Formula, System, Theory, Remark, "In 1s binding energy shift without final-state effects, relative to the In average in the defect-free film [eV]", "Initial-state contribution to the In 1s binding energy shift, referenced to the same atom with no defect present [eV]"
amorphous InGaZnO_x (In/Ga/Zn molar ratio 2/1/1), "In atom (bonded to 6 O; 3.85 Å from the defect) at an O vacancy holding two H (charge 0; as two H on metals; the missing O was bonded to 1 In, 2 Ga and 1 Zn; nearest metals Ga at 1.7 Å, Zn at 1.8 Å, In at 2.2 Å, Ga at 3.1 Å and In at 3.7 Å)", DFT (r2SCAN), not checked against measurements; a learned potential made the glass; with the core hole its sign may differ, -0.43, 0.09
amorphous In-Ga-Zn oxide (In:Ga:Zn = 3:2:1), "In atom (bonded to 5 O; 3.51 Å from the defect) at an O vacancy holding one H (charge -1; as H on metal; the missing O was bonded to 2 In and 1 Ga; nearest metals Ga at 1.9 Å, In at 2.3 Å, In at 2.3 Å, In at 3.3 Å and In at 3.5 Å)", DFT (r2SCAN), "not checked against measurements; a learned potential made the glass; it may ionize in a larger cell; metals trap two of the electrons, and in HSE06 such forms are almost never as stable as charge +1; without the cell's charged background, about 0.2 eV higher per unit of positive charge; with the core hole its sign may differ", 0.25, 0.19